First-principles data

## pristine ruthenium (0001) substrate, surface Ru atom (bonded to H and 9 Ru; level with the adsorbate-free surface's top heavy atom; one of 2 alike) beside the adsorbed product of the step Et* → CH2=CH2* + H* (earlier: Et is adsorbed alone), adsorbed at a surface density of 0.99 × 10¹⁴ per cm²
PBEsol ΔSCF on r2SCAN+rVV10 geometries results
remark: the product may have lower forms
core-level Ru 3d5/2 binding energy (from the Fermi level, calibrated to one measured line): 279.67 eV
core-level Ru 3d5/2 binding-energy shift (relative to the substrate's own line): -0.32 eV